First-principles data

With DFT-PBE, we obtain for tungsten(VI) oxide (P4/nmm) (sheared by +3% between the [001] and [110] axes) (remark: doubtful) a hole mass (harmonic mean over directions) of 1.682 m_e. With DFT (r2SCAN), we obtain for aluminum nitride (F4̄3m) (remark: doubtful) a hole mass (harmonic mean over directions) of 0.682 m_e. With DFT-PBEsol, we obtain for Y₃Sc₂GaN₆ (P3m1) a hole mass (harmonic mean over directions) of 0.514 m_e. With DFT (r2SCAN), we obtain for La2Lu2N3F3 (Pm) (-1% biaxial strain in the (001) plane) a hole mass (harmonic mean over directions) of 1.122 m_e, an energy relative to the unstrained cell of 1.955 meV/atom and a mean in-plane stress, positive in tension of -1.746 GPa.